DFT results

Formula  Space group  System  Method  Remark  Result  experimental value
hexagonal VSe2  P63/mmc  neutral vanadium-site vacancy (v_V) (site 1 of 2), 36-atom host supercell, V-rich regime  r2SCAN+D3(BJ)  -  formation enthalpy 4.46 eV  -
CoPt3  Pm-3m  Sn substituting for Co, 1 in 8  DFT (r2SCAN)  -  lattice parameter a 3.891 Å; average distance from the dopant site to its 12 nearest neighbors 2.801 Å; ΔV_atom/V_atom 1.637 %  -
tetragonal MgC2(100)  P42/mnm  3.9 Å thick  HISS  -  calculated Eg 5.29 eV  -
Ba2MnTe3  Pnma  Sb substituting for Te (site 3 of 3), 1 in 24  vdW-DF2  not the ground state  total magnetic moment per cell 39 μB; maximum spin magnetic moment on a single atom 4.105 μB  -
orthorhombic PbO  P212121  antimony substituting for lead (Sb_Pb) (site 2 of 2), 1 out of 16  DFT (r2SCAN)  -  lattice parameter a 5.288 Å; lattice constant b 5.528 Å; lattice parameter c 10.77 Å; average distance from the dopant site to its 3 nearest neighbors 1.989 Å; ΔV_atom/V_atom -0.701 %  -
In6Al3GaP10  Pm  -  SOGGA  -  cell volume per atom 23.0 Å³/atom  -
tetragonal GeSi4  I41/a  neutral germanium-site vacancy (V_Ge), 40-atom supercell  vdW-DF3-opt1  -  calculated largest spacing between adjacent energy levels near the Fermi level 0.254 eV; calculated occupied-unoccupied gap 0.000 eV  Si0.8Ge0.2 (alloy, amorphous): optical gap = 1.62 eV (film, hydrogenated (a-Si1-xGex:H), glow discharge)
tetragonal Sn2NiPd9  P4/mmm  lead substituting for tin (Pb_Sn), 1 out of 4  HISS  doubtful  maximum spin magnetic moment on a single atom 1.592 μB  -